First-principles data

CuLuO₂ [P6₃/mmc], temperature: 300 by Boltzmann equation in r2SCAN+U -> average lattice thermal conductivity at 300 K from the Boltzmann transport equation with r2SCAN+U 21.70 W m-1 K-1, r2SCAN+U phonon thermal conductivity at 300 K in the direction of poorest heat conduction 20.6 W m-1 K-1, lattice thermal conductivity anisotropy κ_max/κ_min at 300 K (r2SCAN+U, BTE) 1.16, average frequency-normalised phonon broadening at 300 K from r2SCAN+U Boltzmann transport calculations 1.32 %, relative contribution of phonon coherences to the lattice thermal conductivity at 300 K (BTE, r2SCAN+U) 0.88 %
TlCuO [I-4m2], (001) surface by r2SCAN+U -> surface energy σ 0.26 J m-2
AuO [C2/c] by r2SCAN -> shear modulus G 24 GPa, tensile modulus 66 GPa
MoNaO₂ [P1̄], temperature: 900, bands: hse06, carriers: electrons, doping: 19 by strained cells' levels (r2SCAN, without spin-orbit coupling) -> electron deformation potential 1.4 eV
Pb3BiNiNb3O13 [Pc], temperature: 300 by Boltzmann equation in r2SCAN -> mean fractional phonon linewidth ⟨Γ/ω⟩ at T = 300 K from r²SCAN 6.1 %, r2SCAN coherence fraction κ_C/(κ_P + κ_C) at 300 K 70 %
GeMoNbSi₃ [P4mm] by r2SCAN -> volume per atom 14.4 Å³/atom
Pd₈Zn₉ [Immm] by r2SCAN -> total magnetic moment per atom 0.00 μB per atom
La₂PbS₄(100) [I4̄2d] by r2SCAN+rVV10 -> ionisation energy 5.04 eV